First-principles data

Compound & Symmetry & System & Functional & Remark & Result \\
\hline
monoclinic CoPd$_2$Ni$_3$ & C2 & - & EAM (force field) & - & V/N 12.5 Å3/atom \\
Sn2SO & - & sheet & PBE+D3(BJ) & - & calculated minimum vertical band gap 1.627 eV \\
tetragonal Li$_2$MgZrO$_4$ & I$\bar{4}$m2 & uniaxial [001] strain of +1.6%, laterally clamped & PBEsol & - & calculated minimum vertical band gap 3.294 eV \\
tetragonal CaPd$_2$Ge$_2$ & I4/mmm & at the lattice parameters of CaNi$_2$Ge$_2$ & PBEsol & - & average distance from each atom to its closest neighbor 2.504 angstrom; mean Pd-site bond distance (CN = 4) 2.410 angstrom \\
tetragonal MgZn$_2$Te$_3$ & P$\bar{4}$m2 & strained +2.25% in shear between [100] and [001] & PBE & - & CBM effective mass 0.12 m0 \\
monoclinic In$_2$B$_2$PSbAs$_2$ & C2 & - & PET-OMAD-S (machine-learned potential) & - & θ$_D$^el 348.7 K \\
orthorhombic RuWCN & Pmm2 & - & PBE & - & DOS within ~0.2 eV of E$_F$ 0.749 states/eV per atom; avg. Fermi velocity v$_F$ 3.081 10⁵ m/s \\
GeSb2Te4 & - & sheet & HSEsol & doubtful & ionisation energy 5.48 eV \\
trigonal Hf$_2$VC$_3$ & P$\bar{3}$m1 & - & SevenNet-l3i5 (machine-learned potential) & - & minimum optical phonon frequency ω$_{min}$ at the Γ point (imaginary modes negative) 109.8 cm⁻¹ \\
monoclinic ScCu$_2$InO$_4$ & P2/m & ε$_{biax}$ = -1% in the (001) plane & mBJ & doubtful & harmonic mean of the directional hole effective masses 4.746 m0 \\
tetragonal Y$_2$S$_2$Te & I4$_1$md & - & PBE & - & minimum optical phonon frequency ω$_{min}$ at the Γ point (imaginary modes negative) -40.78 cm⁻¹; average electronic part of the relative permittivity 4.692; static refractive index n(0) averaged over directions 2.166 \\
ScBN2 & R3m & on the lattice of GaBN2 & HSE03 & - & calculated minimum vertical band gap 3.882 eV \\
calcite-type AlBO$_3$ & R$\bar{3}$c & - & PBEsol & - & calculated bandgap energy 5.80 eV \\
orthorhombic AlGa$_2$N$_3$ & Imm2 & ε$_{biax}$ = +0.5% in the (001) plane & PBEsol & - & static dielectric constant κ 9.8 \\
monoclinic BaPbZr$_2$O$_6$ & Pm & - & LDA & - & ρ 7.230 g/cm3; average distance from each atom to its closest neighbor 2.149 angstrom; unit-cell parameter a 4.150 angstrom; cell parameter along the b axis 5.861 angstrom; length of lattice vector c 5.884 angstrom; conventional-cell β 90.44 deg \\
Cd3PAs & P-6m2 & - & PBEsol & - & E$_{form}$ 0.04 eV atom⁻¹ \\